Simulation summary

Within r2SCAN+D4+SOC, the Mg_In defect in Ag₅In (space group R32) (substituted fraction x = 1/4) (remark: doubtful) is found to have a density of states within about 0.4 eV of the Fermi level of 0.248 states/eV per atom.
YRu₂AsP (space group Fmm2) was studied in r2SCAN, where its density of states within about 0.4 eV of the Fermi level equals 0.357 states/eV per atom.
The Bi_Si defect (next to 3 Ge, 2 Si and 5 W) in W₄Ge₃Si₅ (space group Amm2) (substituted fraction x = 1/15) was studied in r2SCAN, where its density of states within about 0.4 eV of the Fermi level equals 0.164 states/eV per atom.
Within TM, Nb₂NiSi₂ (space group Immm) is found to have a density of states within about 0.4 eV of the Fermi level of 0.345 states/eV per atom.
BaAuIn₂Ge (space group I4mm) was studied in PBEsol, where its density of states within about 0.4 eV of the Fermi level equals 0.364 states/eV per atom.
Within HSE06, the N_C defect in Zr₃V₃C (space group Fd-3m) (substituted fraction x = 1/4) is found to have a density of states within about 0.4 eV of the Fermi level of 0.879 states/eV per atom.
Within HSE06, MgLaCuGa₂ (space group I-4m2) is found to have a density of states within about 0.4 eV of the Fermi level of 0.393 states/eV per atom.
Within PBEsol, Sn substituting for As in UAsSb (space group P4/nmm) (1 in 8) is found to have a density of states within about 0.4 eV of the Fermi level of 1.995 states/eV per atom, a spin polarisation near the Fermi level of 2.53 %, a net spin moment of the cell of 0.650 μB and a largest spin moment on one atom of 1.675 μB.
Ti2PdIn (space group P4/mmm) was studied in HSE12s, where its density of states within about 0.4 eV of the Fermi level equals 0.900 states/eV per atom.
MnPb2 (space group I4/mcm) was studied in r2SCAN (remark: not the ground state), where its density of states within about 0.4 eV of the Fermi level equals 0.613 states/eV per atom, its spin polarisation near the Fermi level equals -36.81 % and its largest spin moment on one atom equals 3.839 μB.
Within PBEsol, LaIrNi₂ (space group R3m) is found to have a density of states within about 0.4 eV of the Fermi level of 0.855 states/eV per atom.
Within rev-vdW-DF2, the Se_Te defect (site 2 of 5) in La₄SbTe₇ (space group P-4m2) (substituted fraction x = 1/14) (remark: doubtful) is found to have a density of states within about 0.4 eV of the Fermi level of 0.207 states/eV per atom.